DFT results

| formula | space group | system | theory | result |
|---|---|---|---|---|
| ordered Ba<sub>0.5</sub>Ca<sub>0.5</sub>Mg<sub>0.5</sub>Zn<sub>0.5</sub> | #216 | neutral Mg-on-Ca antisite defect (Mg<sub>Ca</sub>), 32-atom cell | DFT-PBEsol | average DOS within approximately ±0.4 eV of the Fermi level 0.833 states/eV per atom |
| (101) RuNi<sub>2</sub>Al<sub>3</sub> surface | #123 | 8.4 Å film | BLYP | vacuum work function 3.74 eV |